r²SCAN+rVV10 predicts that ordered HgTe<sub>0.25</sub>Se<sub>0.25</sub>S<sub>0.5</sub> (I-42m, tetragonal) has an elongation of the equilibrium shape of 1, a flatness of the equilibrium shape of 1.24, a share of the equilibrium shape on its main form of face of 41 %, a mean surface energy of the equilibrium shape of 0.29 J/m², a formation energy of a 5 nm particle of -0.113 eV per atom and a sphericity of the equilibrium shape of 0.94.
r²SCAN+rVV10 gives a neutral Pd vacancy (V<sub>Pd</sub>) in CuPdS<sub>2</sub> (Pmna, orthorhombic) a change of the net moment by a vacancy of 0.00 μB.